Calculated properties

At the GGA-PBEsol level, Ag4Cu2AsPSe8 (space group C2, monoclinic) shows a volume of 23.2 Å³ per atom.

At the MACE-MPA-0 (machine-learned potential) level, Cs3KAg2Sb2 (space group Pm) shows a volume of 41.6 Å³ per atom.